r²SCAN predicts that boundary diffusion of Bi in fcc Ir along the Σ11 (113)[1-10] symmetric tilt boundary (remark: this method missed its lab check) has a ΔE$_{seg}$ (reference: most stable solute site in bulk Ir, negative = segregation favored) of -0.97 eV.